Calculated properties

ωB97M-V/SMD//B3LYP-D4 predicts that the intermediate in the aqueous cleavage of the Ge-Ge bond of GeH2(GeH3)-GeH3 (a cluster model of germanium) by HF2⁻ (no further explicit waters, etchant at 1 mol/L, direct path with no adduct; at this point: with the bond broken and a new group on the center) has a Ge-Ge Wiberg bond order (bond to the leaving group) of 0.05, an intrinsic atomic orbital charge on the central Ge of 0.71 e, an intrinsic atomic orbital charge on the leaving Ge of -0.24 e and a Ge-F Wiberg bond order (new bond) of 0.54.
r2SCAN+rVV10 predicts that the reaction AlBr2* + F* → Al vacancy + AlFBr2(g) at a top Al atom (originally bonded to 6 F) on six-coordinate site of α-AlF3(01-12) (1.92 nm² slab cell) (remark: not checked against measurements; a state may be metastable) has a desorption energy of the etch product of 4.92 eV.
PBEsol on r2SCAN geometries predicts that an excess Au atom in non-crystalline HfSiO4 (in charge state +1, E_F = (E_VBM + E_CBM)/2, averaged over the most favourable site per cell) (remark: not checked against measurements; a learned potential made the glass) has a solution energy (against bulk Au) of 1.85 eV and a solution energy (against a free Au atom) of -1.88 eV.
r2SCAN on HSE06 geometries predicts that the C-Ta pair (C_O–Ta_Hf) in monoclinic HfO2 (No. 14) (charge 0, spin 1/2, on the O site with 4 Hf at a mean 2.20 Å, about C1 symmetry, nucleus: Hf with 6 O at 2.03 to 2.29 Å and 1 C at 2.25 Å, 2.25 Å from the atom with the most spin) (remark: hardly checked against measurements for such a metal; this charge is never the stable one; the isotropic part lacks core polarization) has an isotropic ¹⁷⁷Hf hyperfine coupling a of 28.8 MHz and an axial ¹⁷⁷Hf hyperfine coupling b (A∥ = a + 2b) of 4.80 MHz.
HSE06-D3(BJ)//r2SCAN+rVV10 with a ωB97M-V cluster correction predicts that the etch step (*Si)2SiCl2 + H(g) → (*Si)SiHCl2 + *Si• (H• breaking the Si-Si back bond; once the site has reacted with 1 Cl2) on Si(111):Cl with one Cl per top Si (1.15 nm² slab cell) (remark: not checked against measurements; an adsorbed atom starts beneath the surface; includes the strain of a crowded layer) has an adsorption energy before reaction (negative if bound) of 0.02 eV.
HSE06 ΔSCF predicts that an In atom (bonded to 5 O at 2.13 to 2.23 Å; 4.7 Å from the defect's centre; 6.1 Å into the amorphous In2O3 from the other interface) at N on O's site with added H (charge +6; 4.6 Å into the amorphous In2O3 from the interface) in a stack of bilayer of a-HfO2 on top of a-In2O3 (remark: atoms' shifts narrowly missed their lab check; one small model of the interface; includes a wider rearrangement of the stack; an unsure alignment; atoms move off their sites) has a core-level In 3d binding-energy shift (relative to the same atom without the defect) of 0.89 eV.
r2SCAN+rVV10 predicts that a single Ir adatom on Ir(111) with a quarter monolayer of C (remark: this method missed its lab check on metal adatoms; the added element's arrangement is assumed) has an adsorption energy from the free atom (negative if bound) of -7.687 eV.
r²SCAN gives solute Mn atoms in NbN (No. 187) (chemical-potential range limited by precipitation of the pure elements or by vacancies forming spontaneously, without other compounds as competing phases) (remark: this method missed its lab check) an equilibrium activation energy of diffusion by Nb vacancies, from its most stable site (Nb-rich) of 6.02 eV and an equilibrium activation energy of diffusion by Nb vacancies, from its most stable site (N-rich) of 3.37 eV.
PBE0-D3(BJ)//ωB97X-D3(BJ) predicts that the gas-phase reaction of RhF6 with HN(CH3)2 to form Rh(N(CH3)2)F5 by proton transfer and HF elimination (remark: the same calculation in ωB97M-V missed its lab check on activation energies) has an activation enthalpy at 298 K (from separated reactants, quartet path) of -106.9 kJ/mol.
HSE06 gives Al on Zr's site next to N on O's site in monoclinic ZrO2 (P21/c) (charge +3, spin 1/2, on the O site with 3 Zr at a mean 2.09 Å, about C1 symmetry, nucleus: O with 1 Al at 1.84 Å and 3 Zr at 2.21 to 2.28 Å, 2.63 Å from the atom with the most spin) a principal ¹⁷O hyperfine value (smallest in size) of -0.51 MHz, a principal ¹⁷O hyperfine value (middle in size) of -0.59 MHz, a principal ¹⁷O hyperfine value (largest in size) of -7.14 MHz and a core-polarization part of the isotropic ¹⁷O hyperfine coupling of 1.48 MHz.
r2SCAN+rVV10 gives Cl2 adsorbed on bare Si0.5Ge0.5(100), with buckled dimers (p(2×2)) (coverage 0.82 per nm², reacted: split into 2 × Cl (on Si), 1 Cl-Cl bond opened) (remark: this method missed its lab check; one random arrangement of the alloy) a reactive adsorption energy from the gas (negative if exothermic) of -5.18 eV.
HSE06 on r2SCAN+rVV10 geometries gives single-layer α-In2Se3-structured In2S2Se with atomic planes S/In/S/In/Se from the bottom up (geometry optimized from a polar guess, CN 4 metal at the bottom and CN 6 metal at the top) (remark: not checked against measurements; another form is lower than the polar one) an out-of-plane 2D polarization (positive upward) of -12.99 pC/m and an electrostatic potential step (vacuum above minus below) of -1.467 V.
ωB97M-V/C-PCM//B3LYP-D4 gives the aqueous cleavage of the Si-N bond of Si(OH)3-NH2 (a cluster model of silicon nitride) by water (helped by HF) (3 further explicit waters, etchant at 1 mol/L, an alternative to the lowest path found, associative path) (remark: this method missed its lab check; ωB97M-V's Si-N barriers are far below those from measured etch rates) a Gibbs energy barrier at 25 °C (largest rise from the reactants or any minimum reached first) of 14.2 kJ/mol.
r²SCAN predicts that an unsupported (101) film with a thickness of 0.59 nm, made of MoSi2 (No. 139) (atomic layers: 6, termination: Si on Mo (both surfaces), as-cut outer layer spacing: 0.99 Å, adsorbate: N (ordered, top surface), coverage: 7.4 atoms/nm², temperature: 300 K, current direction: [010]) (remark: not checked against measurements; partly reconstructed from the ideal cut; magnetic here, unlike the bulk, perhaps spuriously; functionals differ widely on its moments) has a ballistic conductance per width (Fermi level shifted by -0.2 eV) of 5.09 G₀/nm, a ballistic conductance per width (Fermi level shifted by -0.1 eV) of 4.53 G₀/nm, a ballistic conductance per width (Fermi level shifted by +0.1 eV) of 4.55 G₀/nm and a ballistic conductance per width (Fermi level shifted by +0.2 eV) of 4.51 G₀/nm.
LC-ωPBE-D3(BJ)/SMD//B3LYP-D4 gives the aqueous cleavage of the Si-O bond of Si(CH3)2-O in the ring Si(CH3)2O(SiH2O) (a cluster model of a low-k organosilicate) by acid hydrolysis with H3O⁺ (3 further explicit waters, etchant at 1 mol/L, associative path) (remark: this method missed its lab check; probably too high, as the hydronium must stay beside the bond) a Gibbs energy barrier at 25 °C (largest rise from the reactants or any minimum reached first) of 52.5 kJ/mol and a log10 of the Eyring rate per bond in s⁻¹ (25 °C, 1 mol/L of etchant) of 3.6.
RPBE ΔSCF on r2SCAN+rVV10 geometries gives a surface Ta atom (bonded to H and 10 Ta, and to O of the adsorbate; 0.1 Å above the adsorbate-free surface's top heavy atom) beside reacted iPrOH (split into C3H7O (on Ta) and H (on Ta)) on bare Ta(110) (coverage 0.81 per nm²) (remark: other products may be lower) a core-level Ta 4f7/2 binding energy (from the Fermi level, calibrated to one measured line) of 22.22 eV and a core-level Ta 4f7/2 binding-energy shift (relative to the substrate's own line) of 0.65 eV.
G0W0@ωB97X-D3(BJ)//ωB97X-D3(BJ) predicts that gaseous IrF5 (name: iridium pentafluoride) (remark: not checked against measurements) has a binding energy of occupied level 1 (counted from the highest, with levels of like energy grouped) of 12.1 eV, a binding energy of occupied level 2 (counted from the highest, with levels of like energy grouped) of 12.8 eV, a binding energy of occupied level 3 (counted from the highest, with levels of like energy grouped) of 13.2 eV, a binding energy of occupied level 4 (counted from the highest, with levels of like energy grouped) of 14.5 eV, a binding energy of occupied level 5 (counted from the highest, with levels of like energy grouped) of 15.3 eV and a binding energy of occupied level 6 (counted from the highest, with levels of like energy grouped) of 15.7 eV.
RPBE gives diffusion of the pair of substitutional S and a vacancy on Rh sites along the Σ5 (310)[001] symmetric tilt grain boundary in CsCl-type RhAl (remark: not checked against measurements) a migration barrier (along [001]) of 1.81 eV.
G0W0@ωB97X-D3(BJ)//ωB97X-D3(BJ) predicts that gaseous InO2 (name: indium dioxide) (remark: not checked against measurements) has a binding energy of occupied level 7 (counted from the highest, with levels of like energy grouped) of 15.1 eV, a binding energy of occupied level 8 (counted from the highest, with levels of like energy grouped) of 23.8 eV, a binding energy of occupied level 9 (counted from the highest, with levels of like energy grouped) of 26.3 eV, a binding energy of occupied level 10 (counted from the highest, with levels of like energy grouped) of 27.7 eV, a binding energy of occupied level 11 (counted from the highest, with levels of like energy grouped) of 29.4 eV and a binding energy of occupied level 12 (counted from the highest, with levels of like energy grouped) of 31.3 eV.
HISS gives a Pd dopant on a Ga site in CuAu-I ordered In0.5Ga0.5As (No. 115) (spin magnetic moments of 1 and 0 μB in charge states 0 and -1, respectively) (remark: such values missed their lab check) an emission width at 0 K (electron capture at charge 0) of 0.09 eV and an emission width at 0 K (hole capture at charge -1) of 0.10 eV.
r²SCAN gives a Ga atom (bonded to 4 O; 3.54 Å from the defect) at an O vacancy (charge +2; the missing O was bonded to 2 In and 1 Ga; nearest metals Ga at 2.3 Å, In at 2.5 Å, In at 2.5 Å, Ga at 2.6 Å and In at 2.9 Å) in a-InGaO (In:Ga = 3:1) (remark: not checked against measurements; a learned potential made the glass; without the cell's charged background, about 0.2 eV higher per unit of positive charge; with the core hole its sign may differ) an initial-state Ga 1s binding-energy shift (relative to its element's mean in the defect-free film) of 0.11 eV and an initial-state Ga 1s binding-energy shift (relative to the same atom without the defect) of -0.03 eV.
HSE06 predicts that the Hf-vacancy pair (Hf_La–V_O) in hexagonal La2O3 (charge -2, spin 3/2, on the O site with 4 La at a mean 2.39 Å, about C3v symmetry, nucleus: La with 7 O at 2.39 to 2.79 Å, 3.87 Å from the atom with the most spin, mean of 3 alike) (remark: hardly checked against measurements for such a metal; the ground state is unsure; the orbital term is left out, and may be large; the isotropic part lacks core polarization) has a principal ¹³⁹La hyperfine value (smallest in size) of 0.13 MHz, a principal ¹³⁹La hyperfine value (middle in size) of 0.46 MHz and a principal ¹³⁹La hyperfine value (largest in size) of 2.47 MHz.
r2SCAN with HSE06 band edges gives an Ir dopant on a Sc site in ordered Sc0.125Al0.875N (No. 8) (atomically ordered alloy) (remark: a charge may not be stable) a lowest stable charge of -4 e.
r2SCAN+rVV10 gives the reaction O-H* + Si2Cl6 → O-Si(SiCl3)Cl2* + HCl (first ligand exchange; SiCl3 = trichlorosilyl) on α-quartz SiO2(10-10) with 7.6 vicinal silanols per nm² (1.31 nm² cell) (remark: this method missed its lab check on barriers) an activation barrier (from the adsorbed state) of 0.67 eV, a transition-state energy (relative to the separated reactants) of 0.07 eV, a reverse barrier (from the adsorbed products) of 0.49 eV and an overall barrier (largest rise from any state to a later one, desorption included) of 0.67 eV.
DD-RSH-CAM gives a P dopant on a Ta site in LiNbO3-type TaLiO3 a distance from the P atom to its nearest neighbour, O (charge +4) of 1.51 Å, a displacement of the P atom from the lattice site (charge +4) of 0.71 Å, a distance from the P atom to its nearest neighbour, O (charge +2) of 1.51 Å, a displacement of the P atom from the lattice site (charge +2) of 0.74 Å, a distance from the P atom to its nearest neighbour, O (charge 0) of 1.51 Å and a displacement of the P atom from the lattice site (charge 0) of 0.58 Å.
optB88-vdW on rev-vdW-DF2 geometries gives an ordered monolayer of the thiol C4H10S (R-SH → RS* + ½ H2, R = butyl) on bare (0001) surface of θ-TaN ending in an Ta layer (2-molecule cell, 5.38 molecules/nm²) (remark: this kind of calculation missed its lab check; such changes were mostly too negative; noisy by about 0.05 eV) a change in work function on coating of -2.57 eV.
r2SCAN + transition-state theory predicts that interstitial H in amorphous In-W-Zn oxide (In:W:Zn = 3:1:2) (155-atom sample no. 4) (remark: a learned potential made the glass; not checked against measurements) has a ratio of the proton's diffusivity to the deuteron's (at 100 °C) of 3.0, a ratio of the proton's diffusivity to the deuteron's (at 200 °C) of 2.4, a ratio of the proton's diffusivity to the deuteron's (at 300 °C) of 2.1 and a ratio of the proton's diffusivity to the deuteron's (at 400 °C) of 1.9.
r²SCAN gives an O atom (bonded to 3 In and 1 Zn; 2.78 Å from the defect) at an O vacancy holding one H (charge +1; as H on metal; the missing O was bonded to 2 In and 2 Zn; nearest metals Zn at 2.0 Å, In at 2.2 Å, Zn at 2.3 Å, In at 2.4 Å and In at 2.8 Å) in amorphous In-Zn oxide (In:Zn = 1:5) (remark: not checked against measurements; a learned potential made the glass; without the cell's charged background, about 0.2 eV higher per unit of positive charge; with the core hole its sign may differ) an initial-state O 1s binding-energy shift (relative to its element's mean in the defect-free film) of 0.27 eV and an initial-state O 1s binding-energy shift (relative to the same atom without the defect) of 0.35 eV.
PBEsol on HSE06 geometries predicts that the C-Sr pair (C_O–Sr_Hf) in ordered Hf0.5Zr0.5O2 (No. 7) (polar orthorhombic phase, Hf and Zr in alternate (001) planes, charge -1, spin 1/2, on the O site with 2 Hf and 1 Zr at a mean 2.11 Å, about C1 symmetry, nucleus: Zr with 7 O at 2.05 to 2.30 Å, 3.55 Å from the atom with the most spin) (remark: the isotropic part is numerically unsure by about 3 MHz; the isotropic part lacks core polarization) has an isotropic ⁹¹Zr hyperfine coupling a of -4.78 MHz.
rev-vdW-DF2 predicts that gaseous Pt(C12H27O4Si)(cod)(Me) (C12H27O4Si has SMILES CC(C)(C)O[Si]([O-])(OC(C)(C)C)OC(C)(C)C) (corresponding to the crystal of space group P21/c with a primitive cell of 4 formula units) has a dipole moment of 4.00 D, a mean Pt-O bond length of 2.007 Å and a mean Pt-C bond length of 2.175 Å.
detailed balance with unit sticking on RPBE//rev-vdW-DF2 gives SiH2I2 on a ScSi(010) surface terminated by both Sc and Si atoms (indexed with c < a < b) (remark: the same calculation in rev-vdW-DF2 missed its lab check on binding energies; an adsorbate has partly split; some starts fell apart, so it may be short-lived) a log10 of the desorption rate constant in s⁻¹ (200 °C) of -7.0, a log10 of the desorption rate constant in s⁻¹ (300 °C) of -2.9 and a log10 of the desorption rate constant in s⁻¹ (400 °C) of -0.1.
LAK on r2SCAN geometries gives a Zn atom (bonded to 5 O at 1.96 to 2.35 Å) in a-InZnO (In:Zn = 1:2) (pristine, quenched model 4) (remark: such values missed their lab check; a learned potential made the glass; the sign means little, as η is near 1) a quadrupole coupling C_Q of ⁶⁷Zn of 16.0 MHz.